Formula  Symmetry  Case  Method  Remark  Result
C  Fd-3m  Sn on C's site next to interstitial C, charge +1, Cs symmetry, local vibrational mode: the highest of 4 found about its light atoms  RPBE at r²SCAN's lattice  the defect has a further local mode, which wasn't calculated  harmonic wavenumber 1919 cm-1
hydroxylated (001) surface of monoclinic ZrO2 with 7.5 bridging OH groups per nm²  -  band of the rock of CH3 bonded to Si (mixed with the antisymmetric Si-C stretch of CH3 bonded to Si; bend of OH bonded to two Zr; the 3rd highest in wavenumber of 3 such; 2 modes per cell) at the reacting site after the step O-H* + SiMe3(NMe2) → O-SiMe3* + HNMe2, 1.1 nm² cell  GGA-PBEsol  such values missed their lab check in r2SCAN+rVV10; the product may have lower forms  intensity-weighted average harmonic wavenumber 697 cm-1
bare (0001)-oriented Ru  -  band of the W-Cl stretch of Cl bonded to Ru and W (one mode per cell) at the reacting site after the step WCl4* → WCl3* + Cl* (earlier: WCl5 dissociates at its bond to Cl), 1.0 nm² cell  GGA-PBEsol  such values missed their lab check in r2SCAN+rVV10; the product may have lower forms  harmonic wavenumber 321 cm-1
alpha-cristobalite SiO2 (101) surface carrying 4.9 × 10¹⁴ single silanols/cm²  -  band of the rock of CH3 bonded to N (mixed with the antisymmetric deformation of CH3 bonded to N; the highest in wavenumber of 3 such; 3 modes per cell) at the reacting site after the step Zn-O-H* + Hf(NMe2)4 → Zn-O-Hf(NMe2)3* + HNMe2 (earlier: ZnMe2 binds at O-H and loses Me as CH4, then H2O replaces the grafted group's Me with OH, releasing CH4), 1.6 nm² cell  GGA-PBEsol  such values missed their lab check in r2SCAN+rVV10; the product may have lower forms  intensity-weighted average harmonic wavenumber 1231 cm-1
bare (111)-oriented Ir  -  band of the Ir-H stretch of IrH bonded to 9 Ir (one mode per cell) at the reacting site before the step Cl* + H* → HCl (earlier: HCl dissociates at a bond to H), 1.0 nm² cell  r²SCAN+rVV10  such values missed their lab check in r2SCAN+rVV10  harmonic wavenumber 2192 cm-1; fundamental frequency in the Morse oscillator model 2108 cm-1; harmonic vibrational frequency upon H-to-D isotopic substitution 1554 cm-1
InP (indium phosphide)  -  defect pair of tin replacing indium and beryllium replacing indium (Sn_In–Be_In), charge 0, Cs symmetry, local vibrational mode: the highest of 6  HSE06 at r²SCAN's lattice  -  ω_harm (64-site cell, 1 k-point) 470 cm-1
GaN(10-10) passivated with one NH2 group on every outermost Ga and one H atom on every outermost N  -  band of the rock of NH2 bonded to Ga (2 modes per cell) at the reacting site before the step N-H* + SiMe3(NMe2) → N-SiMe3* + HNMe2, 1.0 nm² cell  rev-vdW-DF2  -  intensity-weighted average harmonic wavenumber 844 cm-1
otherwise H-covered Si(110)  -  band of the Ge-Si stretch of SiH2 bonded to Cl and Ge (one mode per cell) at the reacting site before the step SiH2Cl* → SiH* + HCl(g) (at two bonded surface atoms (Ge-SiH2Cl and Ge-H)), 1.3 nm² cell  rev-vdW-DF2  less sure, as it couples to atoms that were held  harmonic wavenumber 324 cm-1
hydroxylated α-Al2O3(0001), with 15.3 bridging OH per nm²  -  band of the O-H stretch of hydrogen-bonded OH bonded to two Al (one mode per cell) at the reacting site after the step O-H* + HfCl4 → O-HfCl3* + HCl, 1.4 nm² cell  r²SCAN+rVV10  such values missed their lab check in r2SCAN+rVV10; the product may have lower forms  harmonic wavenumber 3708 cm-1; harmonic vibrational frequency upon H-to-D isotopic substitution 2701 cm-1
Ge  -  defect pair of a substitutional phosphorus dopant and a substitutional carbon dopant (P_Ge–C_Ge), at the measured lattice, charge -1, C3v symmetry, local vibrational mode: the highest of 2, 2-fold degenerate  HSE06  -  ω_harm (64-site cell, 1 k-point) 721 cm-1
HfO2 (hafnium oxide)  Pca21  defect pair of silicon replacing hafnium and carbon replacing oxygen (Si_Hf–C_O), charge +1, at a 4-fold site of O, C1 symmetry, local vibrational mode: the 3rd highest of 4  r²SCAN  its lab check passed, but had no case like this  harmonic wavenumber 843 cm-1; harmonic vibrational wavenumber after ¹²C → ¹³C isotopic substitution of the defect's C 841 cm-1; harmonic vibrational frequency with silicon-30 substituted for the defect's silicon-28 atom 838 cm-1; ω_harm (¹⁶O→¹⁸O, one O at 1.66 Å from defect Si) 835 cm-1
bare (110)-oriented Mo  -  band of the symmetric Mo-Si stretch of SiH bonded to three Mo (2 modes per cell) at the reacting site after the step Si2H6 → SiH3* + SiH3*, 1.1 nm² cell  r²SCAN+rVV10  such values missed their lab check in r2SCAN+rVV10; the product may have lower forms  intensity-weighted average harmonic wavenumber 380 cm-1; harmonic vibrational frequency upon H-to-D isotopic substitution 372 cm-1
HfZrO4 (hafnium zirconium oxide)  Pc  defect pair of a hydrogen interstitial defect and tungsten replacing hafnium (H_i–W_Hf), polar orthorhombic phase, Hf and Zr in alternate (001) planes, charge 0, C1 symmetry, local vibrational mode: the 3rd highest of 3  r²SCAN  -  harmonic wavenumber 1209 cm-1; harmonic frequency with the defect's H replaced by D 880 cm-1
A-La2O3  -  defect pair of hafnium replacing lanthanum and aluminum replacing lanthanum (Hf_La–Al_La), charge -1, C1 symmetry, local vibrational mode: the 3rd highest of 4 found about its light atoms, mostly of atoms other than the defect's Al  PBEsol at r²SCAN's lattice  its lab check passed, but had no case like this  harmonic wavenumber 633 cm-1
2H-MoS2  P63/mmc  C on S's site next to Se on S's site, 2H polytype, at the measured lattice, charge 0, C3v symmetry, local vibrational mode: the 3rd highest of 3, mostly of atoms other than the defect's C, 2-fold degenerate, in a phonon gap  HSE06  its lab check passed, but had no case like this  harmonic wavenumber 257 cm-1
MgO (magnesium oxide)  -  defect pair of boron replacing magnesium and boron replacing magnesium (B_Mg–B_Mg), charge +2, Ci symmetry, local vibrational mode: the 3rd highest of 8, shared by the defect's B and B  RPBE at r²SCAN's lattice  its lab check passed, but had no case like this  harmonic wavenumber 1095 cm-1
AlN (aluminum nitride)  -  defect pair of the nitrogen self-interstitial and scandium replacing aluminum (N_i–Sc_Al), charge +1, Cs symmetry, local vibrational mode: the only one, mainly a stretch of N-N  RPBE at r²SCAN's lattice  -  harmonic wavenumber 1544 cm-1
4H-SiC  P63mc  vanadium (V, which isn't a vacancy) on Si's site next to interstitial C, 4H polytype, charge 0, Cs symmetry, local vibrational mode: the 2nd highest of 3, an asymmetric Si-C-V stretch  HSE06 at r²SCAN's lattice  may lie within the host's longitudinal optical band  harmonic wavenumber 991 cm-1
beta-Ga2O3  C2/m  defect pair of silicon replacing gallium and aluminum replacing gallium (Si_Ga–Al_Ga), charge +1, at a 6-fold site of Ga and a 4-fold site of Ga, Cs symmetry, local vibrational mode: the highest of 4, mainly a stretch of O-Si  HSE06 at r²SCAN's lattice  its lab check passed, but had no case like this  harmonic wavenumber 903 cm-1
amorphous InGaZnO4 with a surface OH density of 6.9 nm⁻²  -  band of the wag of SiH2 bonded to two O (mixed with the antisymmetric Si-O stretch of O bonded to Ga and Si; one mode per cell) at the reacting site after the step O-H* + O-SiH2(NHtBu)* → (O)2SiH2* + tBuNH2 (earlier: SiH2(NHtBu)2 binds at O-H and loses NHtBu as tBuNH2), 1.2 nm² cell  GGA-PBEsol  such values missed their lab check in r2SCAN+rVV10; one small patch, and a learned potential made the glass; the product may have lower forms  harmonic wavenumber 890 cm-1
bixbyite In2O3  -  defect pair of nitrogen replacing oxygen and gallium replacing indium (N_O–Ga_In), charge +2, C1 symmetry, local vibrational mode: the highest of 2, mainly a stretch of O-N  RPBE at r²SCAN's lattice  its lab check passed, but had no case like this  harmonic wavenumber 1041 cm-1
β-Si3N4(0001) with 6.0 NH2 and 6.0 NH per nm²  -  band of the N-H stretch of hydrogen-bonded NH2 bonded to Si (the lower in wavenumber of 2 such; one mode per cell) at the reacting site before the step N-Hf(NH2)(NMe2)2* + NH3 → N-Hf(NH2)2(NMe2)* + HNMe2 (earlier: Hf(NMe2)4 binds at N-H and loses NMe2 as HNMe2, then NH3 replaces the grafted group's NMe2 with NH2, releasing HNMe2), 1.5 nm² cell  rev-vdW-DF2  such values missed their lab check in r2SCAN+rVV10  harmonic wavenumber 3179 cm-1
HfSiO4  I41/amd  P on Si's site next to Ti on Hf's site, charge -1, Cs symmetry, local vibrational mode: the only one, mainly a stretch of O-P  PBEsol at r²SCAN's lattice  its lab check passed, but had no case like this; may lie within the host's longitudinal optical band  harmonic wavenumber 1126 cm-1
bare Rh(111)  -  band of the antisymmetric Ru-C stretch of CH bonded to two C and Ru (mixed with the skeletal bend at CH bonded to two C and Ru; 2 modes per cell) at the reacting site after the step RuCp2 → Ru(C5H5)* + C5H5*, 1.0 nm² cell  r²SCAN+rVV10  such values missed their lab check in r2SCAN+rVV10; the product may have lower forms  intensity-weighted average harmonic wavenumber 325 cm-1; harmonic vibrational frequency upon H-to-D isotopic substitution 303 cm-1
bare InAs(110)  -  band of the antisymmetric C-H stretch of CH3 bonded to Si (6 modes per cell) at the reacting site after the step SiMe3(NMe2) → SiMe3* + NMe2*, 1.6 nm² cell  GGA-PBEsol  the product may have lower forms  intensity-weighted average harmonic wavenumber 3022 cm-1